AuAg₂In (P6̄m2, No. 187); MACE-MPA-0 (machine-learned potential); volume 20 Å³ per atom
ScBi₂FeO₆ (R3, No. 146); PBEsol+U; volume 13 Å³ per atom
AuAg₉InSn (P4mm, No. 99), +1% uniaxial deformation along [001]; PBE; volume 19 Å³ per atom
MoFeAl6 (C2/m); MACE-MPA-0 (machine-learned potential); volume 14 Å³ per atom